YGe4 [Cmmm]
functional: r2SCAN meta-GGA
calculated energy gap: 0.00 eV

triclinic Y2Mo3O12 [No. 2]
functional: r2SCAN meta-GGA
calculated energy gap: 3.46 eV
experiment: Y2Mo3O12 (phase not stated): optical gap 4.1 eV (undoped, sol-gel sample, absorbs water, optical absorption)